With DFT-r2SCAN, we obtain for interstitial H in amorphous In-Al-Zn oxide (In:Al:Zn = 3:1:2) (mean over O sites bonded to 2 In + 1 Al + 1 Zn) (remark: a learned potential made the glass; not checked against measurements) an energy relative to the mean O site, charge state +1 of 0.26 eV.